With HISS, we obtain for Ca4Au2AsP in P2/m an average volume per atom of 28 Å³ per atom. With PET-OMAD-S (machine-learned potential), we obtain for Ca2Pt3Cu in R-3m a lowest ω_opt(Γ) (< 0 if imaginary) of 70.73 cm⁻¹. With HSE06, we obtain for SnCSi6 in P-42m an E_f of 0.3 eV/atom. Calculations on LaRuZn in P-6m2 with optB88-vdW yield a mean density of states in a window of roughly ±0.2 eV centred on E_F of 0.622 states/eV per atom. Calculations on Li4AuCl3 in Pm-3m with PET-MAD-S 1.6 (machine-learned potential) yield a lowest ω_opt(Γ) (< 0 if imaginary) of 43.62 cm⁻¹. With r2SCAN-L, we obtain for ordered Sr0.5Ca0.5O2 in C2 (+3% biaxial strain in the (001) plane) a strain energy of 9.597 meV atom⁻¹ and an average in-plane stress (tensile positive) of 3.988 GPa. With WC, we obtain for K2FeGeTe4 in I-42m (+1% uniaxial strain along [001], other dimensions held) a total magnetic moment per atom of 0.5 μB/atom. Calculations on Y2Ag3 in I4/mmm with HSE06 yield a bulk modulus B of 71 GPa.